{"formula": "MgHgZn3S5", "sg": "R3m", "xc": "DFT (PBE)", "hole mass (harmonic mean over directions) [m_e]": 0.478}
{"formula": "HfSiC₂", "sg": "P3m1", "xc": "DFT-LDA", "hole mass (harmonic mean over directions) [m_e]": 1.040}
{"formula": "β-K2SO4-type Ba₂SiO₄", "xc": "DFT (PBEsol)", "remark": "doubtful", "hole mass (harmonic mean over directions) [m_e]": 2.796}
{"formula": "ordered Ge₀.₂₅Si₀.₇₅O₂", "sg": "C2", "case": "+2.4% biaxial strain in the (001) plane, other dimensions held", "xc": "DFT (PBEsol)", "hole mass (harmonic mean over directions) [m_e]": 2.279, "energy relative to the unstrained cell [meV/atom]": 1.832, "mean in-plane stress, positive in tension [GPa]": 1.151}
{"formula": "ZnSiO₃", "sg": "C2/m", "xc": "DFT-LDA", "remark": "doubtful", "hole mass (harmonic mean over directions) [m_e]": 1.868}
{"formula": "thortveitite-type Mg2As2O7", "sg": "C2/m", "case": "-2% uniaxial strain along [100]", "xc": "WC", "remark": "doubtful", "hole mass (harmonic mean over directions) [m_e]": 1.481}
{"formula": "Ba3Zr2S7", "sg": "I4/mmm", "case": "-2.4% biaxial strain in the (001) plane", "xc": "r2SCAN+D3(BJ)-ATM", "hole mass (harmonic mean over directions) [m_e]": 0.773, "energy relative to the unstrained cell [meV/atom]": 15.58, "mean in-plane stress, positive in tension [GPa]": -4.133}
{"formula": "lead zirconium tin oxide (Pb₂ZrSnO₆)", "sg": "I4/m", "case": "at 8 GPa", "xc": "DFT (PBEsol)", "hole mass (harmonic mean over directions) [m_e]": 0.785}
{"formula": "scandium aluminum nitride (Sc₂AlN₃)", "sg": "C2/c", "xc": "DFT (PBEsol)", "hole mass (harmonic mean over directions) [m_e]": 0.400}
{"formula": "defect chalcopyrite CdAl₂Te₄", "sg": "I4̄", "case": "+3% biaxial strain in the (001) plane, other dimensions held", "xc": "RPBE+D3", "hole mass (harmonic mean over directions) [m_e]": 0.338}
{"formula": "ordered Sn₀.₂Si₀.₈C", "sg": "I4̄", "xc": "DFT (PBE)", "hole mass (harmonic mean over directions) [m_e]": 0.493}
{"formula": "InBCO", "case": "sheet", "xc": "DFT (PBEsol)", "hole mass (harmonic mean over directions) [m_e]": 0.377}